| compound | system | method | remark | ⁶⁷Zn isotropic hf coupling [MHz] | principal value of A(⁶⁷Zn) with the smallest magnitude [MHz] | ⁶⁷Zn hyperfine coupling Ayy (intermediate-magnitude principal value) [MHz] | largest-magnitude ⁶⁷Zn A-tensor principal component [MHz] |
|---|---|---|---|---|---|---|---|
| amorphous In-Ga-Zn oxide (In:Ga:Zn = 1:1:2) | Zn atom (neighbours O at 1.96, 1.98, 1.99 and 2.07 Å; nearest metal In at 2.98 Å; 2.23 Å from the defect) at an O vacancy (charge +1; the missing O was bonded to 1 Ga and 3 Zn; nearest metals Ga at 1.8 Å, Zn at 2.1 Å, Zn at 2.2 Å, Zn at 2.2 Å and In at 2.9 Å) | DFT (r2SCAN) | not checked against measurements; a learned potential made the glass; it may ionize in a larger cell; the isotropic part lacks core polarization; this form is never the stable one in HSE06 | 21.1 | 18.5 | 20.3 | 24.6 |
| amorphous Ga-Zn oxide (Ga:Zn = 1:2) | Zn atom (neighbours O at 1.93, 1.99 and 2.01 Å; nearest metal Zn at 2.69 Å; 2.11 Å from the defect) at an O vacancy holding one H (charge 0; as H on metal; the missing O was bonded to 1 Ga and 2 Zn; nearest metals Ga at 1.8 Å, Zn at 1.9 Å, Zn at 2.1 Å, Zn at 3.0 Å and Ga at 3.4 Å) | DFT (r2SCAN) | not checked against measurements; a learned potential made the glass; the isotropic part lacks core polarization; this form is never the stable one in HSE06 | 105 | 93.0 | 98.0 | 124 |
| low-density non-crystalline InGaZnO4 (mass density 5.53 g/cm³) | Zn atom (neighbours O at 1.86, 1.90, 2.17 and 2.21 Å; nearest metal Zn at 2.75 Å; 2.64 Å from the defect) at an O vacancy holding one H (charge 0; as H on metal; the missing O was bonded to 1 In, 2 Ga and 1 Zn; nearest metals Ga at 1.8 Å, In at 2.5 Å, Ga at 2.6 Å, Zn at 2.6 Å and Zn at 3.3 Å) | DFT (r2SCAN) | not checked against measurements; a learned potential made the glass; it may ionize in a larger cell; the isotropic part lacks core polarization; this form is never the stable one in HSE06 | 7.6 | -1.6 | 7.2 | 17.1 |
| amorphous In-Zn oxide (In:Zn = 1:3) | Zn atom (neighbours O at 1.92, 1.97, 1.97 and 2.09 Å; nearest metal Zn at 2.89 Å; 2.38 Å from the defect) at interstitial H (charge 0; as H on metal; nearest metals Zn at 1.8 Å, Zn at 1.8 Å, Zn at 2.4 Å, Zn at 3.0 Å and Zn at 3.1 Å) | HSE06 on r²SCAN geometries | a learned potential made the glass; the structure isn't a minimum in HSE06; the isotropic part lacks core polarization; this form is never the stable one in HSE06 | -13.1 | -12.6 | -12.8 | -13.7 |
| amorphous gallium zinc oxide with an atomic Ga:Zn ratio of 1:5 | Zn atom (neighbours O at 1.93, 1.98 and 2.00 Å; H at 1.68 Å; nearest metal Ga at 2.95 Å; 1.68 Å from the defect) at an O vacancy holding one H (charge 0; as H on metal; the missing O was bonded to 1 Ga and 3 Zn; nearest metals Ga at 1.6 Å, Zn at 2.0 Å, Zn at 2.1 Å, Zn at 2.8 Å and Ga at 3.2 Å) | DFT (r2SCAN) | not checked against measurements; a learned potential made the glass; the isotropic part lacks core polarization; this form is never the stable one in HSE06 | 83.4 | 76.7 | 77.8 | 95.5 |
| a-InGaZnO (In:Ga:Zn = 1:4:1) | Zn atom (neighbours O at 1.90, 1.92, 2.00 and 2.23 Å; H at 1.76 Å; nearest metal Zn at 2.82 Å; 1.76 Å from the defect) at interstitial H (charge 0; as H on metal; nearest metals Zn at 1.7 Å, Zn at 1.8 Å, Ga at 2.9 Å, Ga at 3.0 Å and In at 3.1 Å) | DFT (r2SCAN) | a learned potential made the glass; the structure isn't a minimum in HSE06; the isotropic part lacks core polarization; this form is never the stable one in HSE06 | -46.6 | -28.8 | -49.8 | -61.2 |
| amorphous gallium zinc oxide with an atomic Ga:Zn ratio of 2:1 | Zn atom (neighbours O at 1.94, 2.02 and 2.02 Å; H at 1.80 Å; nearest metal Ga at 2.78 Å; 1.8 Å from the defect) at an O vacancy holding one H (charge 0; as H on metal; the missing O was bonded to 2 Ga and 1 Zn; nearest metals Ga at 1.7 Å, Ga at 2.1 Å, Zn at 2.2 Å, Ga at 3.1 Å and Ga at 3.3 Å) | DFT (r2SCAN) | not checked against measurements; a learned potential made the glass; it may ionize in a larger cell; the isotropic part lacks core polarization; this form is never the stable one in HSE06 | 48.6 | 46.4 | 47.2 | 52.1 |
| a-InGaZnO (In:Ga:Zn = 2:1:2) | Zn atom (neighbours O at 1.88, 1.93 and 1.94 Å; nearest metal In at 3.00 Å; 2.14 Å from the defect) at an O vacancy (charge +1; the missing O was bonded to 3 In and 1 Zn; nearest metals In at 2.0 Å, Zn at 2.1 Å, In at 2.2 Å, In at 2.6 Å and Zn at 3.6 Å) | DFT (r2SCAN) | not checked against measurements; a learned potential made the glass; the isotropic part lacks core polarization; this form is never the stable one in HSE06 | 14.3 | 10.9 | 12.8 | 19.3 |
| amorphous gallium zinc oxide with an atomic Ga:Zn ratio of 1:1 | Zn atom (neighbours O at 1.94, 1.98, 2.06 and 2.10 Å; nearest metal Zn at 2.60 Å; 4.74 Å from the defect) at an O vacancy (charge +1; the missing O was bonded to 1 Ga and 2 Zn; nearest metals Ga at 1.8 Å, Zn at 2.1 Å, Zn at 2.2 Å, Ga at 2.9 Å and Ga at 3.3 Å) | LAK on r²SCAN geometries | not checked against measurements; a learned potential made the glass; the isotropic part lacks core polarization; this form is never the stable one in HSE06 | 8.5 | 8.0 | 8.4 | 9.2 |
| amorphous In-Zn oxide (In:Zn = 2:1) | Zn atom (neighbours O at 1.97, 1.98, 1.98 and 2.01 Å; H at 1.72 Å; nearest metal Zn at 2.80 Å; 1.72 Å from the defect) at interstitial H (charge 0; as H on metal; nearest metals Zn at 1.7 Å, In at 2.3 Å, Zn at 2.4 Å, Zn at 2.6 Å and In at 3.2 Å) | DFT (r2SCAN) | a learned potential made the glass; the structure isn't a minimum in HSE06; the isotropic part lacks core polarization; this form is never the stable one in HSE06 | -65.2 | -43.1 | -69.2 | -83.4 |
| amorphous In-Zn oxide (In:Zn = 1:2) | Zn atom (neighbours O at 1.90, 1.91, 1.99 and 2.06 Å; nearest metal Zn at 2.87 Å; 4.37 Å from the defect) at an O vacancy (charge +1; the missing O was bonded to 1 In and 2 Zn; nearest metals Zn at 1.9 Å, In at 2.0 Å, Zn at 2.9 Å, Zn at 3.3 Å and Zn at 3.4 Å) | LAK on r²SCAN geometries | not checked against measurements; a learned potential made the glass; it may ionize in a larger cell; the isotropic part lacks core polarization; this form is never the stable one in HSE06 | 12.2 | 11.0 | 11.4 | 14.3 |
| a-InGaZnO (In:Ga:Zn = 1:3:6) | Zn atom (neighbours O at 2.00, 2.02, 2.03, 2.10 and 2.29 Å; H at 1.79 Å; nearest metal Ga at 2.87 Å; 1.79 Å from the defect) at interstitial H (charge 0; as H on metal; nearest metals Zn at 1.8 Å, Ga at 2.8 Å, Zn at 2.9 Å, Zn at 3.0 Å and Zn at 3.2 Å) | DFT (r2SCAN) | a learned potential made the glass; the structure isn't a minimum in HSE06; the isotropic part lacks core polarization; this form is never the stable one in HSE06 | -20.6 | 2.2 | -28.1 | -35.8 |
| amorphous indium zinc oxide with an atomic In:Zn ratio of 1:1 | Zn atom (neighbours O at 1.92, 1.97, 2.00 and 2.12 Å; H at 1.76 Å; nearest metal Zn at 2.88 Å; 1.76 Å from the defect) at interstitial H (charge 0; as H on metal; nearest metals Zn at 1.8 Å, Zn at 1.8 Å, In at 3.6 Å, In at 3.6 Å and Zn at 3.6 Å) | LAK on r²SCAN geometries | a learned potential made the glass; the isotropic part lacks core polarization; this form is never the stable one in HSE06 | -61.7 | -51.3 | -52.3 | -81.5 |
| a-InGaZnO (In:Ga:Zn = 5:1:6) | Zn atom (neighbours O at 1.96, 1.97, 2.14, 2.14 and 2.15 Å; nearest metal Zn at 2.85 Å; 4.08 Å from the defect) at interstitial H (charge 0; as H on metal; nearest metals Zn at 1.7 Å, Zn at 1.7 Å, In at 3.0 Å, Ga at 3.3 Å and Zn at 3.7 Å) | DFT (r2SCAN) | a learned potential made the glass; the structure isn't a minimum in HSE06; the isotropic part lacks core polarization; this form is never the stable one in HSE06 | -13.8 | -10.7 | -13.1 | -17.5 |
| a-InGaZnO (In:Ga:Zn = 1:1:4) | Zn atom (neighbours O at 1.92, 1.97, 1.99 and 2.03 Å; H at 2.02 Å; nearest metal Zn at 2.94 Å; 2.02 Å from the defect) at interstitial H (charge 0; as H on metal; nearest metals Zn at 1.8 Å, Zn at 2.0 Å, In at 2.4 Å, Zn at 2.6 Å and In at 3.0 Å) | LAK on r²SCAN geometries | a learned potential made the glass; the structure isn't a minimum in HSE06; the isotropic part lacks core polarization; this form is never the stable one in HSE06 | -21.6 | -12.4 | -24.8 | -27.5 |
| a-InGaZnO (In:Ga:Zn = 3:1:2) | Zn atom (neighbours O at 1.98, 2.00, 2.01 and 2.06 Å; H at 1.84 Å; nearest metal In at 2.91 Å; 1.84 Å from the defect) at interstitial H (charge 0; as H on metal; nearest metals Zn at 1.8 Å, In at 2.3 Å, In at 2.8 Å, Zn at 3.0 Å and Ga at 3.1 Å) | DFT (r2SCAN) | a learned potential made the glass; the structure isn't a minimum in HSE06; the isotropic part lacks core polarization; this form is never the stable one in HSE06 | -46.1 | -34.5 | -48.3 | -55.6 |